Calculations on the (110) surface of Ti3CuZn2 in P4/mmm (3.9 Å film) with PET-OMat-S (machine-learned potential) yield a surface formation energy of 1.61 J/m².
With MS-B86bl, we obtain for tetragonal W4TiSi10 in I4/mmm a density of states N(E) averaged over approximately EF ± 0.4 eV of 0.193 states/eV per atom.
Calculations on orthorhombic Zn4AuAgZr2 in Amm2 with r2SCAN yield a cell volume per atom of 17.0 Å^3/atom.
With HISS+SOC, we obtain for tetragonal Cs2SeF4Cl2(101) surface in I4/m (11.6 Å thick film) an electron affinity of 2.72 eV.